Computed values

monoclinic Na₂LaBiSe₂S₂ (space group P2/m) was studied in r2SCAN+D4 (remark: doubtful: it includes the strain energy of another functional's geometry), where its energy of mixing from Na2LaBiS4 and Na2LaBiSe4 in the P2/m structure equals 21.25 meV/atom.

Within optB88-vdW, monoclinic Na₂LaBiSe₃S (space group Pm) is found to have an energy of mixing from Na2LaBiS4 and Na2LaBiSe4 in the P2/m structure of 8.514 meV/atom.